r2SCAN+rVV10//rev-vdW-DF2 gives Mo(NH2)(PF3)4* → Mo(NH2)(PF3)3* + PF3* on the Mo/N-terminated β-Mo2N(001) surface (remark: this method puts whole depositions too far uphill) a reaction energy for separately adsorbed reactants and products of -0.63 eV.
LAK on r2SCAN geometries predicts that InAlP2 (P-4m2) with C on 12.5% of the In sites (1.4×10²¹ cm⁻³) (ordered alloy, periodic array of neutral dopants, at the undoped r2SCAN lattice, site symmetry m, no spin-orbit coupling) (remark: not checked against measurements; another form is close in energy, and other methods may prefer it) has an energy shift of the top of the valence band on doping, with the cores of the host atoms lined up of 0.140 eV, a VBM spectral weight of 61 %, a C character of the VBM of 4.7 %, a minority-spin VBM minus majority-spin VBM of -0.015 eV, an EC(doped) − EC(undoped) with the host cores aligned of 0.061 eV and a conduction-band-edge spectral weight after doping of 56 %.
r2SCAN molecular dynamics predicts that the recoil ejection of F from the surface of initially bare Ru(0001), then modified (added F: 1.3 per nm²) (kick along the outward normal to the F atom, which has 3 F-Ru bonds to the surface and is outermost, 0.76 nm² cell at 0 K) (remark: not checked against measurements; the fragment may still share charge with the slab where its flight was stopped) has an estimated outward kinetic energy of the ejected F atom after a recoil of 4.323 eV of 0.11 eV.
DFT-r2SCAN gives Zn migration by the interstitial mechanism in Ta4N5 in I4/m a Q_Bader(Zn), lowest-energy state of 1.20 e, a μ(Zn) in the lowest-energy state of 0 μB, a ground-state relaxation volume of 5.4 Å3 and a closest Zn-N contact in the lowest-energy structure of 2.14 angstrom.
r2SCAN with semicore states predicts that an O atom (bonded to 4 In at 2.06 to 2.24 Å) in non-crystalline In-Ga oxide of metal composition In:Ga = 3:1 (defect-free, melt-quenched sample 7) (remark: such values missed their lab check; a learned potential made the glass) has a ¹⁷O quadrupole coupling C_Q (eQV_zz/h) of -2.08 MHz.
DFT-r2SCAN gives an ordered alloy with O on 1 of 8 N sites in AlN in P63mc (wurtzite structure, neutral Al8N7O cell of symmetry P1, in tension along [0001], other stresses relaxed) (remark: not checked against measurements; the cell distorts with no load, and only one orientation of that was followed; a metastable form, as the cell has a lower one with no load; earlier instabilities weren't tested; the crystal gives way abruptly) an ideal tensile strength (first maximum of the true stress) of 36.4 GPa and an engineering strain at the peak of the tensile stress–strain curve of 13.6 %.
DD-PBE0 on HSE06 geometries predicts that the (Vac_Ge + In_Ge) complex in diamond-cubic Ge (at the measured lattice, charge -2, spin 1/2, about C2h symmetry, nucleus: Ge with 4 Ge at 2.44 to 2.45 Å, 4.13 Å from the atom with the most spin, mean of 4 alike, the higher in isotropic coupling's size of 2 such) (remark: probably depends on the cell's size; sensitive to the k-mesh) has a spin density integrated over the atom's Voronoi cell of 0.014 electrons.
rev-vdW-DF2 gives the elementary step Ta(CH3)3Cl2(ads) + Al(ads) → Ta(CH3)3Cl(ads) + AlCl(ads) on Al-terminated Al3Ta(110) at a precoverage of 17.2 Al nm⁻² (A = 1.4 nm²) (remark: a lower path, on which other bonds change too, may exist) a Ta-Cl separation at the saddle point for the dissociating bond of 2.80 angstrom, a Cl-Al bond length in the transition state (forming bond) of 2.51 angstrom, a modulus of the imaginary harmonic frequency of the transition structure on a rigid slab of 49 1/cm, a Bader charge on the adsorbate in the transition state (net) of -0.48 e and an E_ZPE(TS) − E_ZPE(IS) of 0.00 eV.
r2SCAN with semicore states gives an O atom (bonded to 3 Ga at 1.91 to 1.93 Å) in non-crystalline Ga-Zn oxide of metal composition Ga:Zn = 2:1 (defect-free, melt-quenched sample 8) (remark: such values missed their lab check; a learned potential made the glass) a ¹⁷O quadrupole coupling C_Q (eQV_zz/h) of 6.28 MHz.
rev-vdW-DF2 gives the reaction TaCp(NH)* → TaCpN* + H* on N-terminated ε-TaN(10-11) (remark: this method puts whole depositions too far uphill) a reaction energy for separately adsorbed reactants and products of -0.71 eV.
ωB97M-V//r2SCAN+rVV10 predicts that the reaction Zr* + F* + SiH4(g) → ZrH* + SiH3F(g) at a top Zr atom (originally bonded to 6 F) on (-111) crystal plane of beta-phase ZrF4, as a surface (cell area 1.80 nm²) (remark: not checked against measurements) has a reaction energy for uptake of the ligand of 1.21 eV.
HSE06 on r2SCAN geometries gives B on Al's site at the As core of the 30° Shockley partial in AlAs in F-43m (Burgers vector 1/6⟨112⟩, line along ⟨110⟩, glide plane (111), core structure: glide set, with its core atoms paired along the line, one defect per 16.1 Å of line) (remark: not checked against measurements) an equilibrium charge state q at the dislocation core for EF = E_VBM + Eg/2 of 0.00 e and a lowest-formation-energy charge state in the bulk crystal, EF at midgap of 0.00 e.
PBEsol ΔSCF on r2SCAN+rVV10 geometries gives a C atom (in C12H33HfN4; bonded to 2 H, N and C; one of 4 alike) of reacted Hf(NEtMe)4 (turned into C12H33HfN4 (with H from the slab, on Ga and O)) on a-InGaZnO4 with OH coverage of 6.9 nm⁻² (surface concentration Γ = 0.43 nm⁻²) (remark: not checked against measurements; one small patch, and a learned potential made the glass; the surface is metastable, as it has a lower form; other products may be lower) a C 1s core-level shift with respect to C bound to 2 H, N and C in gaseous TEMAH of -0.53 eV.
PBEsol on rescaled r2SCAN geometries gives TaC in Fm-3m, cubic (remark: not checked against measurements) a bulk ballistic G/A along [011] (T = 300 K) of 1.08 ×10¹⁵ S/m².
r2SCAN + T-matrix and Boltzmann transport gives Ga on C's site in 3C-SiC in F-43m (charge +1, 2 unpaired electrons, no free-carrier scattering, 1e20 defects/cm³) (remark: this method missed its lab check on dopants that give free carriers; the defect's scattering is probably a little low; leaves out scattering by the defect's spin or reorientation; may not be converged in the phonon mesh; rough, as its electronic state depends on the k-points) a thermal conductivity (lattice part, 200 K) of 219 W/m-K, a thermal conductivity (lattice part, 400 K) of 135 W/m-K and a thermal conductivity (lattice part, 600 K) of 101 W/m-K.
DFT-r2SCAN predicts that a Ga atom (with a share of the trapped electrons; neighbours O at 1.88, 1.92 and 1.95 Å; nearest metal Ga at 2.49 Å; 4.66 Å from the defect) at interstitial H (charge -1; as a hydroxyl; nearest metals Ga at 2.4 Å, Ga at 2.5 Å, Ga at 2.6 Å, Ga at 2.6 Å and Ga at 2.9 Å) in non-crystalline Ga-Zn oxide of metal composition Ga:Zn = 5:1 (remark: not checked against measurements; a learned potential made the glass; metals trap two of the electrons; includes a lasting rearrangement of the glass; without the cell's charged background, about 0.2 eV higher per unit of positive charge; with the core hole its sign may differ) has an initial-state chemical shift of the Ga 1s binding energy from its mean in the defect-free film of 0.23 eV and an initial-state chemical shift of the Ga 1s XPS binding energy from the same atom's defect-free value of -0.29 eV.
RPBE//rev-vdW-DF2 predicts that the surface step CH2CHCC* + O* → CHCHCC* + OH* on the (100) face of rhodium has an Ea relative to separately adsorbed reactants of 1.25 eV.
DFT-HSE06 gives oxygen vacancy with incorporated selenium near the interface between amorphous SiO2 and the amorphous InGaZnO4 beneath it (1.3 Å into the a-InGaZnO4 from interface 1) (remark: one site in one model; the passivant doesn't stay bonded at the defect; includes a wider rearrangement of the stack; an unsure charge correction; this method missed its lab check) a thermodynamic transition level ε(+6/+4) relative to the valence band maximum of amorphous InGaZnO4 of 1.42 eV.
optB86b-vdW on r2SCAN geometries predicts that Co migration by the vacancy mechanism in RuSi in Pm-3m (on Ru's site, paired with a vacancy of Ru) (remark: not checked against measurements) has a vacancy–solute binding energy, positive for attraction of 0.21 eV.
DFT-r2SCAN gives an In atom (bonded to 5 O; 3.60 Å from the defect) at two interstitial H from a split H2 (charge 0; as one H on metal and a hydroxyl; the metals nearest to either H are In at 1.8 Å, Ga at 2.3 Å, In at 2.7 Å, In at 2.7 Å and In at 2.8 Å) in non-crystalline In-Ga oxide of metal composition In:Ga = 1:1 (remark: not checked against measurements; a learned potential made the glass; with the core hole its sign may differ) an initial-state chemical shift of the In 1s binding energy from its mean in the defect-free film of 0.37 eV and an initial-state chemical shift of the In 1s XPS binding energy from the same atom's defect-free value of -0.04 eV.
DFT-HSE06 predicts that one F adatom on the S-terminated face of free-standing Janus WSSe monolayer (2H phase) (remark: such sites, shapes and spins missed their lab check) has a M_tot (spin only, q = +1) of 0.0 μB, a nearest-neighbour F–S distance in charge state +1 of 1.59 angstrom, a F height above the top atomic layer in charge state +1 of 1.41 angstrom, a F Bader charge, charge state +1 of -0.67 e, a M_tot (spin only, q = 0) of 1 μB and a nearest-neighbour F–S distance in charge state 0 of 1.85 angstrom.
ωB97M-V//r2SCAN+rVV10 predicts that the ligand transfer F* + SiCl(CH3)3 → Cl* + SiF(CH3)3, which hands Cl to a top Zn atom (originally bonded to 5 F) on ZnF2(110) (1.65 nm² cell) (remark: not checked against measurements) has an adsorption energy of the reactant in the initial state, negative when bound of -1.05 eV, a net reaction energy including product desorption, relative to the separated reactants of -0.49 eV, an energy of the adsorbed product state with respect to the separated reactants of -1.20 eV, a reaction energy of the product desorption step of 0.70 eV and a reaction energy ΔE = E(separated products) − E(separated reactants), lowest-energy surface structure found of -0.67 eV.
DFT-r2SCAN predicts that an O atom (bonded to 4 In; 3.40 Å from the defect) at two interstitial H from a split H2 (charge 0; as one H on metal and a hydroxyl; the metals nearest to either H are In at 1.8 Å, Zn at 2.3 Å, In at 2.6 Å, In at 2.8 Å and In at 3.2 Å) in non-crystalline In-Zn oxide of metal composition In:Zn = 5:1 (remark: not checked against measurements; a learned potential made the glass; with the core hole its sign may differ) has an initial-state chemical shift of the O 1s binding energy from its mean in the defect-free film of 0.18 eV and an initial-state chemical shift of the O 1s XPS binding energy from the same atom's defect-free value of 0.09 eV.
DFT-r2SCAN gives Cu on the Al site at the CSL interface between Al-terminated θ-CuAl2(001) and TiN(001) (0.72 nm² per antisite atom, 1:4 surface unit cells, rotation angle 0°, misfit strains of 0.3% and 0.3% taken up by TiN) (remark: this method missed its lab check; an idealized interface, with no sites tried inside the TiN) a Rice–Wang ΔW_sep per antisite atom (TiN fracture surface, < 0 embrittling) of 2.91 eV and an antisite-induced change in the work of separation per area, TiN fracture surface of 0.65 J/m^2.
r2SCAN ΔSCF on r2SCAN+rVV10 geometries predicts that an O atom (bonded to C, and to Pd of the surface; accepting an H bond from O) of intact adsorbed acetylacetone (enol) on pristine palladium (111) substrate (surface concentration Γ = 0.95 nm⁻²) (remark: not checked against measurements) has a core-level O 1s binding-energy shift (relative to O bonded to C in gaseous Hacac, after adding the adsorbate-free surface's work function) of -1.65 eV, an initial-state part of the O 1s shift (relative to O bonded to C in gaseous Hacac, after adding the adsorbate-free surface's work function) of 1.51 eV and a final-state (screening) part of the O 1s shift (relative to O bonded to C in gaseous Hacac, after adding the adsorbate-free surface's work function) of -3.16 eV.
DFT-HSE06 predicts that a Zr atom (bonded to 6 O at 1.93 to 2.37 Å; 4.1 Å from the defect's centre; 2.5 Å into the amorphous Hf0.5Zr0.5O2 from the interface) at an O vacancy (charge 0; 5.6 Å into the amorphous Hf0.5Zr0.5O2 from the interface) in a stack of non-crystalline Hf0.5Zr0.5O2 layer over a non-crystalline SiO2 underlayer (remark: one small model of the interface; includes a wider rearrangement of the stack) has a q_IAO(Zr) in the ground state of 1.63 e.
r2SCAN+rVV10 predicts that one H2 molecule in Na2Si2O5 (amorphous) (most stable site in a single supercell, center 2.57 Å from the nearest unperturbed host atom, shortest guest–host distance d(H–Na) = 2.51 Å, static) (remark: a learned potential made the glass) has a net Bader charge on the molecule of -0.01 e, a length of the intramolecular bond (r_intra) of 0.751 angstrom, a maximum displacement d_max of any glass atom of 0.04 angstrom and a strain energy E_strain of the host glass of 0.00 eV.
DFT-r2SCAN gives Y_Zr in zircon (ZrSiO4) (charge -1, atom: Zr with 8 O at 2.10 to 2.34 Å, 3.6 Å from the defect) a net Bader charge on Zr in the ground state of 2.75 e and a change in Zr Bader charge relative to the perfect crystal of 0.00 e.
DFT-PBEsol predicts that HfO2, tetragonal, S.G. P42/nmc, cation sites 9.38% Y and 9.38% P (σ = 0, single SQS configuration, Hf26Y3P3O64) (remark: the same calculation in r2SCAN+rVV10 missed its lab check; the tetragonal cell is distorted, and is tetragonal only on average) has an energy above the monoclinic phase of -48.9 meV per formula unit.
r2SCAN molecular dynamics predicts that a recoiling O atom in HfO2 (monoclinic baddeleyite structure, axes a < b < c, β = 99°, bonded to 3 Hf, 192-atom cell at 0 K, kicked about 3° off [-100], 59° from pointing at a bonded neighbour, on a line that passes 1.0 Å from the Hf atom 3.4 Å ahead) (remark: the pseudopotentials are a few % off in the closest collision) has a peak kinetic energy of any non-PKA atom (39.1 eV recoil) of 6.0 eV and a peak kinetic energy of any non-PKA atom (42.8 eV recoil) of 8.7 eV.
rev-vdW-DF2 gives a bilayer of MoSSe (S-Mo-Se from the bottom) on MoSSe (Se-Mo-S from the bottom) in AbA BcB stacking (under a vertical pressure of 2 GPa, sites lettered from the bottom, anions in capitals) (remark: not checked against measurements) a VBM relative to the vacuum level above of -4.721 eV and an E_CBM − E_vac (top side) of -3.987 eV.
r2SCAN ΔSCF on r2SCAN+rVV10 geometries predicts that a surface Ir atom (bonded to 9 Ir, and to Cl of the adsorbate; 1.2 Å below the adsorbate-free surface's top heavy atom; one of 2 alike) beside reacted GaCl3 (split into Cl2Ga (on Ir) and Cl (on Ir)) on Ir(111), with a quarter layer of O in fcc hollows (2×2) (coverage 0.98 per nm²) (remark: its lab check passed, but had no case like this; other products may be lower) has a BE(Ir 4f7/2) relative to the Fermi edge with single-line experimental calibration of 60.44 eV, a ΔBE(Ir 4f7/2) vs. the substrate peak of -0.37 eV, an initial-state part of BE(Ir 4f7/2) − BE(substrate Ir 4f7/2) of -0.43 eV and a final-state contribution to the Ir 4f7/2 core-level shift relative to the substrate peak of 0.06 eV.